Computed values

Q: What does DD-PBE0 on HSE06 geometries give for Ti on the Hf site complexed with the O self-interstitial in baddeleyite-type hafnium oxide (charge -1, spin 1/2, about C1 symmetry, nucleus: Ti with 7 O at 1.86 to 2.52 Å, part of the defect, 3.61 Å from the atom with the most spin) (remark: this charge is never the stable one)?
A: The net spin on the atom (in its Voronoi cell) is -0.001 electrons.

Q: What does PBEsol ΔSCF on r²SCAN+rVV10 geometries give for a surface Ga atom (bonded to 5 O; 4.8 Å below the adsorbate-free surface's top heavy atom) beside the adsorbed product of the step O-H* + O-Ta(NMe2)4* → (O)2Ta(NMe2)3* + HNMe2 (earlier: Ta(NMe2)5 binds at O-H and loses NMe2 as HNMe2) on OH-terminated amorphous InGaZnO$_{4}$ (6.9 OH nm⁻²) (adsorbate coverage of 0.86 per nm²) (remark: its lab check passed, but had no case like this; one small patch, and a learned potential made the glass; the surface is metastable, as it has a lower form; its calibration, in a metal, may not carry over; the product may have lower forms)?
A: The core-level Ga 2p3/2 binding energy (from the vacuum level of the adsorbate-free surface, calibrated to one measured line) is 1121.50 eV.

Q: What does ωB97M-V//ωB97X-D3(BJ) give for the gas-phase dissociative ionization e⁻ + PdCpH → PdH + Cp⁺ + 2 e⁻ (remark: not checked against measurements; unsure, as CCSD(T) disagrees)?
A: The thermochemical threshold energy at 0 K is 10.23 eV.

Q: What does r²SCAN molecular dynamics give for one impact of a neutral 75 eV Ar atom on (2×1)-reconstructed silicon (100) surface with one fluorine atom bonded to each dimer atom (normal incidence, aimed 0.1 Å from the highest atom (F), path passing 0.11 Å from F 1.5 Å above the top and 0.60 Å from Si at the top, slab at 0 K, depth below the host's highest atom (negative above)) (remark: one trajectory, not a mean)?
A: The distance from the projectile to its nearest atom (at 29.7 fs) is 3.13 Å, the distance from the projectile to its nearest atom (at 46.6 fs) is 2.73 Å, the distance from the projectile to its nearest atom (at 103.6 fs) is 2.75 Å, the distance from the projectile to its nearest atom (at 214.6 fs) is 2.81 Å, the distance from the projectile to its nearest atom (at 337.6 fs) is 3.03 Å and the distance from the projectile to its nearest atom (at 409.6 fs) is 3.47 Å.

Task: estimate the DFT (r2SCAN) result for (0001) cleavage with Pd replacing Ru atoms at the fracture plane in Ru (ruthenium) (P6$_{3}$/mmc) (Pd coverage 3.95 atoms nm⁻² or 1 per 4 primitive 1×1 cells, no net cell charge, cleavage through a 2.13 Å interlayer gap).
Answer: traction (at a rigid opening of 0.25 Å) 29.9 GPa, traction (at a rigid opening of 0.45 Å) 35.9 GPa, traction (at a rigid opening of 0.53 Å) 36.2 GPa, traction (at a rigid opening of 0.65 Å) 35.5 GPa, traction (at a rigid opening of 0.9 Å) 31.1 GPa and traction (at a rigid opening of 1.4 Å) 19.2 GPa

Q: What does RPBE//r²SCAN+rVV10 give for the reaction Zr(en)* + 4 F* → Zr vacancy + ZrF4(en)(g) (en = ethylenediamine) at a top Zr atom (originally bonded to 6 F) on β-phase ZrF$_{4}$(100) (lateral cell area of 1.54 nm²) (remark: not checked against measurements)?
A: The desorption energy of the etch product is 0.66 eV.

Q: What does r²SCAN+rVV10//rev-vdW-DF2 give for nitrogen atom adsorbed on Al/Ni-terminated NiAl (110) at an Al(CH$_{3}$) precoverage of 7.5 per nm² (simulation cell of 0.94 nm² in the surface plane) (remark: the same calculation in rev-vdW-DF2 missed its lab check on clean surfaces)?
A: The formation energy (against NH3(g) and H2(g)) is 1.24 eV and the change in adsorption energy from the clean surface (positive if weaker) is 0.80 eV.

Q: What does DFT (r2SCAN) give for an O atom (bonded to 3 Ga; 2.71 Å from the defect) at interstitial H (charge +1; as a hydroxyl; nearest metals Ga at 2.4 Å, Ga at 2.4 Å, Ga at 2.8 Å, Ga at 3.0 Å and Ga at 3.3 Å) in amorphous Ga2O3 (remark: such values missed their lab check; a learned potential made the glass)?
A: The quadrupole coupling C_Q of ¹⁷O is 4.97 MHz and the field-gradient asymmetry η is 0.52.

Q: What does harmonic transition-state theory on optB88-vdW//rev-vdW-DF2 give for the reaction CH3C(CH)NC* → CH3CCH* + CN* on Ni/Si-terminated NiSi(111) (remark: the same calculation in rev-vdW-DF2 missed its lab check on barriers)?
A: The log10 of the backward rate constant in s⁻¹ (300 °C, per site at unit coverages) is 2.6.

Q: What does r²SCAN+rVV10//rev-vdW-DF2 give for the reaction cyclo[C(CH3)CH2CH2CH2CH2]* → cyclo[C(CH3)CH2CH2CH2CH]* + H* on Rh(100) (remark: not checked against measurements)?
A: The reaction energy (each species adsorbed separately) is -0.65 eV.

Task: estimate the HISS + one-dimensional multiphonon theory with HSE06 coupling result for a C antisite on the Si site complexed with P on the Si site in 4H-silicon carbide (on two quasi-cubic Si lattice sites, total spin moment 0 μB in the +1 charge state and 1 μB in the 0 charge state) (remark: one charge is never the lowest (negative U); from an extrapolated curve; other routes probably dominate; such values missed their lab check badly, and real capture can be far faster).
Answer: direct multiphonon capture cross-section at 300 K (electron capture at charge +1) 6.7e-19 cm²

Q: What does ωB97M-V/SMD//B3LYP-D4 give for the cleavage of the Y–O bond by HCl in water for the YCl$_{2}$(H$_{2}$O)-OY(OH)$_{2}$(H$_{2}$O) cluster model of Y$_{2}$O$_{3}$ (pathway with the new ligand coordinating to the metal first, 3 additional explicit waters, preformed etchant complex at 1 mol/L) (remark: this method missed its lab check; includes the metal's uptake of water; the metal may hold too few waters; forms with a further bridge, which can be much lower, were left out)?
A: The electronic energy of the intermediate relative to the separated reactants (with the bond whole and a new group other than water on the metal) is -230.0 kJ/mol and the electronic energy of the second transition state relative to the separated reactants (Y-O breaks) is -164.6 kJ/mol.

Q: What does LAK on r²SCAN geometries give for an O atom (bonded to 1 Ga and 2 Zn; 2.65 Å from the defect) at an O vacancy holding one H (charge +1; as H on metal; the missing O was bonded to 1 Ga and 3 Zn; nearest metals Zn at 1.7 Å, Zn at 2.1 Å, Zn at 2.2 Å, Ga at 3.0 Å and Zn at 3.4 Å) in amorphous gallium-zinc oxide (1:5 Ga:Zn) (remark: such values missed their lab check; a learned potential made the glass)?
A: The quadrupole coupling C_Q of ¹⁷O is 4.16 MHz.

Task: estimate the PBEsol on HSE06 geometries result for F on the O site complexed with Zr on the Al site in α-alumina (R-3c) (charge -1, spin 1/2, about C1 symmetry, nucleus: O with 4 Al at 1.88 to 1.98 Å, 3.3 Å from the atom with the most spin).
Answer: isotropic ¹⁷O hyperfine coupling a -42.2 MHz, axial ¹⁷O hyperfine coupling b (A∥ = a + 2b) -5.01 MHz, quadrupole coupling eQVzz/h of ¹⁷O 2.13 MHz and net spin on the atom (in its Voronoi cell) 0.057 electrons

Task: estimate the DFT (r2SCAN) result for diffusion of the interstitial B along the Σ5 (210)[001] symmetric tilt grain boundary in fluorite NiSi2 (remark: not checked against measurements; some host atoms leave their sites in the lowest form).
Answer: segregation energy from the same defect in bulk NiSi2 (negative if bound) -3.56 eV

Q: What does LAK on r²SCAN geometries give for an O atom (neighbours Zn at 1.86 Å (which has 2 O), Ga at 1.87 Å (5 O), Zn at 1.97 Å (4 O); 1.79 Å from the defect) at an O vacancy with one H 3.9 Å away (charge 0; as H on metal; the missing O was bonded to 2 Ga and 1 Zn; the metals nearest to the vacant site are Zn at 1.4 Å, Ga at 1.9 Å, Ga at 2.3 Å, Zn at 3.1 Å and Zn at 3.7 Å) in a-InGaZnO (In:Ga:Zn = 1:3:2) (remark: not checked against measurements; a learned potential made the glass; this form is never the stable one in HSE06)?
A: The isotropic ¹⁷O hyperfine coupling is -38.2 MHz, the principal ¹⁷O hyperfine value (smallest in size) is -25.1 MHz, the principal ¹⁷O hyperfine value (middle in size) is -25.3 MHz and the principal ¹⁷O hyperfine value (largest in size) is -64.3 MHz.

Q: What does HSE06 ΔSCF on r²SCAN geometries give for a Ga atom (with a share of the trapped electrons; neighbours O at 1.95, 2.01 and 2.14 Å; nearest metal Zn at 2.51 Å; 1.68 Å from the defect) at an O vacancy (charge 0; the missing O was bonded to 1 In, 1 Ga and 1 Zn; nearest metals Ga at 1.7 Å, Zn at 1.7 Å, In at 2.9 Å, Ga at 3.1 Å and Ga at 3.2 Å) in a-InGaZnO (In:Ga:Zn = 1:2:1) (remark: not checked against measurements; a learned potential made the glass; includes a lasting rearrangement of the glass)?
A: The core-level Ga 2p binding-energy shift (relative to its element's mean in the defect-free film) is -0.12 eV.

Task: estimate the rev-vdW-DF2 result for the conversion of one adsorbed H$_{2}$O$_{2}$ to 2 adsorbed OH species on the molybdenum (110) surface precovered by PF$_{3}$ at an areal density of 3.6 per nm² (simulation cell of 1.12 nm² in the surface plane) (remark: this method missed its lab check on clean surfaces' barriers; a lower path, on which other bonds change too, may exist; no saddle, as the path falls straight to the products; a reactant or product has no intact minimum).
Answer: energy of the proposed path's top above the separately adsorbed products 5.58 eV and energy of the proposed path's top relative to the gas-phase reactant -1.01 eV

Task: estimate the DFT (r2SCAN) result for an O atom (bonded to 1 In and 2 Ga at 1.86 to 2.06 Å) in amorphous indium-gallium oxide (1:5 In:Ga) (defect-free, melt-quenched sample 3) (remark: such values missed their lab check; a learned potential made the glass).
Answer: quadrupole coupling C_Q of ¹⁷O 4.71 MHz and field-gradient asymmetry η 0.35

Task: estimate the hybrid DFT (HSE06) result for Ag on the In site in cubic indium oxide (charge +1, spin 1/2, on the In site with 6 O at a mean 2.18 Å, about Ci symmetry, nucleus: In with 6 O at 2.12 to 2.26 Å, 3.34 Å from the atom with the most spin, mean of 2 alike) (remark: the isotropic part lacks core polarization).
Answer: isotropic ¹¹⁵In hyperfine coupling a -14.2 MHz and axial ¹¹⁵In hyperfine coupling b (A∥ = a + 2b) 0.07 MHz

Q: What does LAK on r²SCAN geometries give for a Zn atom (bonded to 5 O; 3.44 Å from the defect) at interstitial H (charge +1; as a hydroxyl; nearest metals Zn at 2.5 Å, Zn at 2.6 Å, Zn at 2.6 Å, Zn at 2.7 Å and Zn at 2.9 Å) in amorphous In-Zn oxide (In:Zn = 1:2) (remark: such values missed their lab check; a learned potential made the glass)?
A: The quadrupole coupling C_Q of ⁶⁷Zn is -11.9 MHz.

Task: estimate the ωB97X-D3(BJ) result for gaseous TeH(NiPr2) (name: (diisopropylamido)hydridotellurium).
Answer: Hirshfeld charge on the Te atom 0.13 e, Hirshfeld charge on the lone H on the central Te -0.02 e and Hirshfeld charge on the diisopropylamido ligand -0.11 e

Q: What does hybrid DFT (HSE06) give for B on Al's site next to Zr on Al's site in wurtzite AlN (P63mc) (charge 0, spin 1/2, about C1 symmetry, nucleus: N with 3 Al at 1.86 to 1.87 Å and 1 Zr at 2.11 Å, 2.11 Å from the atom with the most spin)?
A: The isotropic ¹⁴N hyperfine coupling a is -1.50 MHz, the axial ¹⁴N hyperfine coupling b (A∥ = a + 2b) is 1.70 MHz, the quadrupole coupling eQVzz/h of ¹⁴N is -0.67 MHz, the field-gradient asymmetry η is 0.88, the net spin on the atom (in its Voronoi cell) is 0.043 electrons and the net p spin on the atom (in its PAW sphere) is 0.010 electrons.

Q: What does hybrid DFT (HSE06) give for Ge on Si's site next to interstitial H in β-Si3N4 (P63/m) (net spin 0 μB at charge +1 and 1 μB at charge 0) (remark: it has rearranged away from the named sites; one charge is never the lowest (negative U))?
A: The mass-weighted displacement ΔQ between the charge states (+1/0) is 11.55 amu^½ Å and the largest displacement of an atom between the charge states (+1/0) is 1.45 Å.